{"formula": "rhombohedral Li4O7Ti3", "sg": "R3", "case": "no spin", "xc": "r²SCAN+U", "mass density [g/cc]": 3.84, "total density of states (TDOS) at EF [per eV per atom]": 0.435}